Calculations on Ga$_{2}$InN$_{4}$Sc [R$\bar{3}$m] (+1.2% biaxial strain in the (0001) plane) with DFT-r2SCAN yield an energy relative to the unstrained cell of 4.587 meV/atom and a mean in-plane stress, positive in tension of 5.774 GPa.
With SevenNet-0+D3(BJ) (machine-learned potential), we obtain for BaMgB2O5 [C2] (+1% biaxial strain in the (100) plane) an energy relative to the unstrained cell of 0.828 meV/atom and a mean in-plane stress, positive in tension of 0.997 GPa.
With r²SCAN+D3(BJ), we obtain for Ga2Se2S [Cm] (-4.5% biaxial strain in the (100) plane, other dimensions held) an energy relative to the unstrained cell of 49.77 meV/atom and a mean in-plane stress, positive in tension of -8.810 GPa.
With DFT-PBEsol, we obtain for Na$_{4}$P$_{2}$Ra [R$\bar{3}$m] (-3% uniaxial strain along [1-100]) an energy relative to the unstrained cell of 4.380 meV/atom and a uniaxial stress, positive in tension of -1.837 GPa.
With MS-PBEl, we obtain for cubic SZn (+1% biaxial strain in the (110) plane) an energy relative to the unstrained cell of 2.197 meV/atom and a mean in-plane stress, positive in tension of 1.725 GPa.
With r²SCAN+rVV10, we obtain for CdPb$_{4}$STe$_{4}$ [R$\bar{3}$m] (+1% uniaxial strain along [1-100]) an energy relative to the unstrained cell of 0.454 meV/atom and a uniaxial stress, positive in tension of 0.470 GPa.
With DFT-r2SCAN, we obtain for CaMg$_{3}$Se$_{4}$ [Cm] (-1.2% uniaxial strain along [010]) an energy relative to the unstrained cell of 0.507 meV/atom and a uniaxial stress, positive in tension of -0.480 GPa.
With Stillinger-Weber (force field), we obtain for CdSSeZn [R3m] (-4.5% uniaxial strain along [0001]) an energy relative to the unstrained cell of 15.80 meV/atom and a uniaxial stress, positive in tension of -4.712 GPa.
Calculations on C$_{3}$NSc$_{5}$ [P6$_{3}$mc] (+4.5% shear strain between [0001] and [1-100]) with SOGGA yield an energy relative to the unstrained cell of 2.163 meV/atom and a shear stress of 1.427 GPa.
With PET-MAD-S 1.6 (machine-learned potential), we obtain for Ge$_{2}$Si [P$\bar{3}$m1] (+1.5% biaxial strain in the (0001) plane) an energy relative to the unstrained cell of 4.859 meV/atom and a mean in-plane stress, positive in tension of 2.305 GPa.
Calculations on AlBN$_{2}$ [P$\bar{4}$m2] (-4.5% uniaxial strain along [100]) with DFT-PBEsol yield an energy relative to the unstrained cell of 29.75 meV/atom and a uniaxial stress, positive in tension of -27.40 GPa.
With DFT (LDA), we obtain for In$_{2}$NP [P3m1] (+1.5% biaxial strain in the (0001) plane, other dimensions held) an energy relative to the unstrained cell of 5.418 meV/atom and a mean in-plane stress, positive in tension of 2.821 GPa.
With DFT-PBEsol, we obtain for InNa$_{3}$P$_{2}$ [Ibam] (-3% biaxial strain in the (001) plane) an energy relative to the unstrained cell of 5.200 meV/atom and a mean in-plane stress, positive in tension of -1.121 GPa.
Calculations on Al$_{2}$As$_{3}$Ga$_{2}$Sb [C2] (-3% biaxial strain in the (001) plane) with PET-OMAD-S+D3(BJ) (machine-learned potential) yield an energy relative to the unstrained cell of 15.79 meV/atom and a mean in-plane stress, positive in tension of -3.643 GPa.
With DFT-PBEsol, we obtain for Ca$_{2}$O$_{7}$V$_{2}$ [P$\bar{1}$] (+2% biaxial strain in the (001) plane, other dimensions held) an energy relative to the unstrained cell of 6.565 meV/atom and a mean in-plane stress, positive in tension of 3.882 GPa.
With DFT-r2SCAN, we obtain for RhSnTa [F$\bar{4}$3m] (+3% biaxial strain in the (001) plane) an energy relative to the unstrained cell of 28.29 meV/atom and a mean in-plane stress, positive in tension of 7.649 GPa.
Calculations on CdZn2Te3 [Cc] (-1.5% biaxial strain in the (001) plane) with bond-order (force field) yield an energy relative to the unstrained cell of 3.988 meV/atom and a mean in-plane stress, positive in tension of -1.483 GPa.
Calculations on AlInN$_{4}$Sc$_{2}$ [P2/m] (+3.6% uniaxial strain along [100], other dimensions held) with DFT-r2SCAN yield an energy relative to the unstrained cell of 16.57 meV/atom and a uniaxial stress, positive in tension of 13.33 GPa.
Calculations on HgSe$_{2}$Zn [Cm] (+2% uniaxial strain along [001]) with Stillinger-Weber (force field) yield an energy relative to the unstrained cell of 1.891 meV/atom and a uniaxial stress, positive in tension of 1.226 GPa.
With PET-OMat-S (machine-learned potential), we obtain for A15 Cr$_{3}$Si (-1.2% biaxial strain in the (001) plane) an energy relative to the unstrained cell of 5.315 meV/atom and a mean in-plane stress, positive in tension of -6.383 GPa.
With r²SCAN+D3(BJ), we obtain for Al$_{2}$Mg$_{2}$S$_{3}$Te$_{2}$ [P$\bar{3}$m1] (-1.6% biaxial strain in the (0001) plane) an energy relative to the unstrained cell of 4.715 meV/atom and a mean in-plane stress, positive in tension of -2.036 GPa.
Calculations on cadmoselite (CdSe) (+3.38% shear strain between [1-100] and [0001]) with bond-order (force field) yield an energy relative to the unstrained cell of 1.722 meV/atom and a shear stress of 0.628 GPa.
With r²SCAN+D3(BJ)-ATM, we obtain for Sn3TeSe8 [R-3m] (+2.25% shear strain between [11-20] and [0001]) an energy relative to the unstrained cell of 0.302 meV/atom and a shear stress of 0.161 GPa.
With DFT-r2SCAN, we obtain for Cd$_{3}$MgS$_{2}$Se$_{2}$ [R3m] (-1% biaxial strain in the (0001) plane) an energy relative to the unstrained cell of 1.796 meV/atom and a mean in-plane stress, positive in tension of -1.393 GPa.
Calculations on beta-Al2TiO5 [Cmcm] (-1.2% uniaxial strain along [010]) with MACE-MPA-0 (machine-learned potential) yield an energy relative to the unstrained cell of 1.330 meV/atom and a uniaxial stress, positive in tension of -3.388 GPa.
With PET-OMat-S (machine-learned potential), we obtain for CdAs2 [I4122] (-0.75% uniaxial strain along [110]) an energy relative to the unstrained cell of 0.203 meV/atom and a uniaxial stress, positive in tension of -0.330 GPa.
With MACE-MPA-0 (machine-learned potential), we obtain for AgBTi [Cmcm] (+1.2% biaxial strain in the (100) plane) an energy relative to the unstrained cell of 2.496 meV/atom and a mean in-plane stress, positive in tension of 2.561 GPa.
With DFT-PBEsol, we obtain for AcCsF$_{4}$ [P4/mmm] (+1% uniaxial strain along [001]) an energy relative to the unstrained cell of 0.248 meV/atom and a uniaxial stress, positive in tension of 0.660 GPa.
Calculations on α-ZnP2 [P43212] (+1% biaxial strain in the (001) plane) with PET-OMat-S (machine-learned potential) yield an energy relative to the unstrained cell of 1.626 meV/atom and a mean in-plane stress, positive in tension of 1.280 GPa.
With DFT (LDA), we obtain for CdK$_{2}$S$_{4}$Sn [I$\bar{4}$2m] (+1% biaxial strain in the (110) plane) an energy relative to the unstrained cell of 1.047 meV/atom and a mean in-plane stress, positive in tension of 0.702 GPa.
With BEEF-vdW, we obtain for Al$_{4}$In$_{2}$P$_{3}$Sb$_{3}$ [P3m1] (-3% biaxial strain in the (11-20) plane) an energy relative to the unstrained cell of 17.57 meV/atom and a mean in-plane stress, positive in tension of -3.497 GPa.
Calculations on Ca$_{2}$InO$_{6}$Sb [C2/m] (+1.6% biaxial strain in the (100) plane) with optPBE-vdW yield an energy relative to the unstrained cell of 5.266 meV/atom and a mean in-plane stress, positive in tension of 4.136 GPa.